Simulation summary

With HSE06, we obtain for the As–Sc complex (As_Si–Sc_Si) in 4H-carborundum (4H polytype, charge +1, spin 1/2, on the hexagonal site of Si and the quasi-cubic site of Si, about Cs symmetry, nucleus: Si with 4 C at 1.86 to 1.88 Å, 1.86 Å from the atom with the most spin, mean of 2 alike) (remark: the isotropic part lacks core polarization) a principal ²⁹Si hyperfine value (smallest in size) of 27.9 MHz, a principal ²⁹Si hyperfine value (middle in size) of 28.9 MHz and a principal ²⁹Si hyperfine value (largest in size) of 30.4 MHz.